Calculated properties

Task: estimate the HISS result for substitutional N at the O site in a-InGaZnO with In:Ga:Zn = 1:1:2 (mean value over the sites) (remark: a learned potential made the glass; not checked against measurements, and a related check on crystals missed).
Answer: ΔE for filling V_O with ½N₂ (q = 0 → -1, EF = E_CBM, negative if favorable) -0.38 eV and ΔE for filling V_O with ½N₂ (q = +2 → -1, EF = E_CBM, negative if favorable) -1.46 eV